First-principles data

r2SCAN predicts that Zr$_{3}$Ru$_{2}$Ag [P4/mmm, tetragonal] has a reflectance dip wavelength of 390 nm and a reflectivity at the bottom of the spectral dip of 42 %.
r2SCAN predicts that ZrNbMn2 [P4/mmm] has an average volume per atom of 17.4 Å^3/atom.
r2SCAN predicts that yttrium sulfide [Pnma, orthorhombic] has an effective mass of holes in the c direction of 0.48 m₀, a m*$_{h}$,a of 0.92 m₀ and a hole effective mass along the b axis of 1.8 m₀.
r2SCAN predicts that the 121Sb Mössbauer parameters of Sc$_{2}$Sb [I4/mmm, tetragonal] has a Sb isomer shift relative to InSb of 2.04 mm/s, a Sb quadrupole interaction eQV_zz of 0.35 mm/s, an electric field gradient V$_{zz}$ at Sb of -0.79 ×10²¹ V/m² and an asymmetry parameter of the electric field gradient at Sb of 0.00.